Calculated properties

At the HSE06 on r²SCAN+rVV10 geometries level, a 180° domain wall on the (010) plane of Pca2_1 ZrO₂ (with the tetragonal pattern reversed and the polar layers in register, which is locally Pbca, strained across the polar axis by +3% along a and 0% along b) (remark: not checked against measurements) shows a DW energy of 61.9 mJ/m² and a domain-wall propagation barrier for one step of the whole wall, O crossing the cation plane of 240.6 mJ/m².

At the HSE06 on r²SCAN+rVV10 geometries level, the 180° domain wall on (100) in polar orthorhombic (Pca21) HfO2 (with the tetragonal pattern reversed and the polar layers in register, strained across the polar axis by +1.5% along a and 0% along b) (remark: not checked against measurements) shows a DW energy of 353.2 mJ/m² and a domain-wall propagation barrier for one step of the whole wall, O crossing the cation plane of 28.0 mJ/m².

According to r²SCAN+rVV10, the 180° domain wall on (010) in polar orthorhombic (Pca21) Hf0.5Zr0.5O2 (with the tetragonal pattern reversed and the polar layers in register, which is locally Pbca, cations ordered in planes that alternate along c) (remark: not checked against measurements) has a DW energy of -30.5 mJ/m², a coherent domain-wall motion barrier per step, with O kept in its cation tetrahedron of 561.8 mJ/m², a critical field for rigid domain-wall motion at 0 K with oxygen remaining in its cation tetrahedron of 37 MV/cm, a polarization step across the wall, oxygen staying in its cation tetrahedron of 107.8 μC cm⁻² and a wall-normal expansion of -3 pm.

According to r²SCAN+rVV10, w-CdS with a 180° domain wall on (101̄0) (the zigzag inversion boundary IDB*, at +3% biaxial strain across the polar axis) (remark: not checked against measurements) has a DW energy of 89.4 mJ/m², a Peierls barrier of the domain wall per unit area of 120.0 mJ/m², an electric field at which the barrier to whole-wall motion vanishes at 0 K of 14 MV/cm and a polarisation difference between the two domains separated by the wall of 93.7 μC cm⁻².

According to r²SCAN+rVV10, w-CuBr with a 180° domain wall on (101̄0) (the zigzag inversion boundary IDB*, at +3% biaxial strain across the polar axis) (remark: not checked against measurements) has a DW energy of 18.6 mJ/m², a Peierls barrier of the domain wall per unit area of 46.4 mJ/m² and a polarisation difference between the two domains separated by the wall of 53.6 μC cm⁻².

At the r²SCAN on r²SCAN+rVV10 geometries level, w-Ga₀.₈₁₇Sc₀.₁₈₃N with a 180° domain wall on (112̄0) (the armchair inversion boundary, one random arrangement of 240 sites) (remark: not checked against measurements) shows a DW energy of 300 mJ/m² and an average domain wall migration barrier per unit area for a one-step advance of a flat wall of 252 mJ/m².

According to r²SCAN, w-ZnS with a 180° domain wall on (213̄0) (an IDB* with a kink every 2½ cells, whose step moves those kinks, at -2% biaxial strain across the polar axis) (remark: not checked against measurements) has a DW energy of 208 mJ/m², a Peierls barrier of the domain wall per unit area of 100.1 mJ/m² and a polarisation difference between the two domains separated by the wall of 134.4 μC cm⁻².

According to PBEsol, w-AlN with a 180° domain wall on (112̄0) (the armchair inversion boundary, at -3% biaxial strain across the polar axis) (remark: not checked against measurements) has a DW energy of 342.7 mJ/m², a Peierls barrier of the domain wall per unit area of 384.7 mJ/m² and a polarisation difference between the two domains separated by the wall of 297.9 μC cm⁻².